amorphous In-Ga-Zn oxide (In:Ga:Zn = 2:1:2), In atom (bonded to 5 O; 3.23 Å from the defect) at interstitial H (charge -1; as a hydroxyl; nearest metals In at 2.6 Å, In at 2.7 Å, Ga at 2.7 Å, In at 2.8 Å and In at 3.0 Å) / r²SCAN (remark: not checked against measurements; a learned potential made the glass; it may ionize in a larger cell; metals trap two of the electrons, and in HSE06 such forms are almost never as stable as charge +1; includes a lasting rearrangement of the glass; without the cell's charged background, about 0.2 eV higher per unit of positive charge; with the core hole its sign may differ) / initial-state contribution to the In 1s binding energy shift from the average over In atoms in the defect-free film 0.16 eV / In 1s binding energy shift without final-state effects, relative to the same atom in the absence of the defect 0.31 eV
amorphous In-Zn-O with In:Zn = 5:1, In atom (bonded to 5 O; 3.34 Å from the defect) at an O vacancy holding two H (charge +2; as one H on metal and a hydroxyl; the missing O was bonded to 3 In; nearest metals In at 2.0 Å, In at 2.3 Å, In at 2.7 Å, Zn at 2.8 Å and In at 3.5 Å) / r²SCAN (remark: not checked against measurements; a learned potential made the glass; without the cell's charged background, about 0.2 eV higher per unit of positive charge; with the core hole its sign may differ) / initial-state contribution to the In 1s binding energy shift from the average over In atoms in the defect-free film -0.07 eV / In 1s binding energy shift without final-state effects, relative to the same atom in the absence of the defect 0.15 eV
a-InGaZnO (In:Ga:Zn = 1:4:1), In atom (bonded to 5 O; 3.96 Å from the defect) at an O vacancy (charge +2; the missing O was bonded to 3 Ga; nearest metals Ga at 1.7 Å, Ga at 2.3 Å, Ga at 2.3 Å, Ga at 3.4 Å and Ga at 3.6 Å) / r²SCAN (remark: not checked against measurements; a learned potential made the glass; without the cell's charged background, about 0.2 eV higher per unit of positive charge; with the core hole its sign may differ) / initial-state contribution to the In 1s binding energy shift from the average over In atoms in the defect-free film -0.19 eV / In 1s binding energy shift without final-state effects, relative to the same atom in the absence of the defect 0.25 eV
In$_{2}$O$_{3}$ in the amorphous state, In atom (bonded to 6 O; 3.90 Å from the defect) at interstitial H (charge +1; as a hydroxyl; nearest metals In at 2.4 Å, In at 2.7 Å, In at 2.8 Å, In at 2.9 Å and In at 3.7 Å) / r²SCAN (remark: not checked against measurements; a learned potential made the glass; without the cell's charged background, about 0.2 eV higher per unit of positive charge; with the core hole its sign may differ) / initial-state contribution to the In 1s binding energy shift from the average over In atoms in the defect-free film -0.26 eV / In 1s binding energy shift without final-state effects, relative to the same atom in the absence of the defect 0.00 eV
amorphous In-Ga-O with In:Ga = 3:1, In atom (bonded to 5 O; 2.84 Å from the defect) at an O vacancy (charge +2; the missing O was bonded to 3 In; nearest metals In at 2.4 Å, In at 2.6 Å, In at 2.8 Å, In at 2.8 Å and Ga at 2.9 Å) / r²SCAN (remark: not checked against measurements; a learned potential made the glass; without the cell's charged background, about 0.2 eV higher per unit of positive charge; with the core hole its sign may differ) / initial-state contribution to the In 1s binding energy shift from the average over In atoms in the defect-free film 0.53 eV / In 1s binding energy shift without final-state effects, relative to the same atom in the absence of the defect 0.15 eV
amorphous In-Zn-O with In:Zn = 1:2, In atom (bonded to 5 O; 3.70 Å from the defect) at an O vacancy (charge 0; the missing O was bonded to 3 Zn; nearest metals Zn at 1.5 Å, Zn at 1.7 Å, Zn at 1.7 Å, Zn at 2.9 Å and Zn at 3.2 Å) / r²SCAN (remark: not checked against measurements; a learned potential made the glass; with the core hole its sign may differ) / initial-state contribution to the In 1s binding energy shift from the average over In atoms in the defect-free film -0.08 eV / In 1s binding energy shift without final-state effects, relative to the same atom in the absence of the defect -0.01 eV
amorphous In-Ga-Zn oxide (In:Ga:Zn = 2:3:1), In atom (neighbours O at 2.12, 2.12, 2.18, 2.19, 2.22 and 2.23 Å; nearest metal Ga at 3.14 Å; 2.6 Å from the defect) at interstitial H (charge +1; as a hydroxyl; nearest metals Ga at 2.5 Å, In at 2.6 Å, In at 2.8 Å, In at 2.8 Å and In at 3.1 Å) / r²SCAN (remark: not checked against measurements; a learned potential made the glass; without the cell's charged background, about 0.2 eV higher per unit of positive charge; with the core hole its sign may differ) / initial-state contribution to the In 1s binding energy shift from the average over In atoms in the defect-free film 0.04 eV / In 1s binding energy shift without final-state effects, relative to the same atom in the absence of the defect 0.34 eV
amorphous In-Ga-O with In:Ga = 1:5, In atom (bonded to 5 O; 3.75 Å from the defect) at an O vacancy (charge +2; the missing O was bonded to 3 Ga; nearest metals Ga at 2.1 Å, Ga at 2.5 Å, Ga at 2.8 Å, Ga at 3.1 Å and Ga at 3.2 Å) / r²SCAN (remark: not checked against measurements; a learned potential made the glass; without the cell's charged background, about 0.2 eV higher per unit of positive charge; with the core hole its sign may differ) / initial-state contribution to the In 1s binding energy shift from the average over In atoms in the defect-free film -0.16 eV / In 1s binding energy shift without final-state effects, relative to the same atom in the absence of the defect -0.04 eV